{"compound": "monoclinic LaCuS2", "space_group": "P21/c", "system": "H interstitial defect (H_i)", "method": "r2SCAN with HSE06 band edges", "remark": "further charges may be stable", "zero-phonon energy for hole capture at a centre of charge 0 [eV]": 1.15, "Franck-Condon shift dFC for capture of a hole by a center of charge 0 [eV]": 0.81}